Calculated properties

## Ca₄Bi₂N (space group I4/mmm)
r²SCAN+rVV10 results
formation energy per atom: -1.1 eV per atom

## V₂Rh₅Si (space group Pbam)
r2SCAN results
formation energy per atom: -0.6 eV per atom